DFT results

[r2SCAN+SOC] monoclinic La2SiO5 (C2/c), -1.5% biaxial strain in the (001) plane: volume = 15.9 Å³ per atom
[PBEsol+DMFT] hexagonal AgNiS2 (P6_3/mmc), +0.75% biaxial strain in the (0001) plane: computed band gap = 0.00 eV
[PET-OMat-S (machine-learned potential)] Na2CdSTe (P3m1): formation energy = -0.85 eV per atom
[r2SCAN meta-GGA] rhombohedral CaLi4Sb2 (R-3m): volume = 21.8 Å³ per atom
[r2SCAN meta-GGA] rhombohedral Mo5Al2C2N (R-3m), at 10 GPa: change in volume = -4.128 %
[DFT (PBEsol)] tetragonal FeCo5Ga2 (I4/mmm): formation energy = -0.13 eV per atom
[PBEsol+DMFT] orthorhombic RuCoNi2 (Imm2), -0.75% uniaxial strain along [001]: largest lasting moment of a d shell in the paramagnet = 0.773 μB, largest instantaneous moment of a d shell = 1.622 μB, mass enhancement of the quasiparticles = 1.945
[r2SCAN meta-GGA] monoclinic TaV3Cu2 (C2/m): computed band gap = 0.00 eV
[r2SCAN meta-GGA] orthorhombic Ce4CuPt3In2 (Amm2): volume = 22.8 Å³ per atom
[r2SCAN meta-GGA] In5N2P2Sb (R3m), at 1 GPa: volume = 22.7 Å³ per atom
[SevenNet-0 (machine-learned potential)] tetragonal Hg2Cd5S7 (I-4m2) (remark: without LO-TO splitting): highest zone-center phonon frequency = 266 cm⁻¹
[PET-OMat-S (machine-learned potential)] In2Ga2PSb3 (P-4m2), on the lattice of In2Al2PSb3: bulk modulus = 44 GPa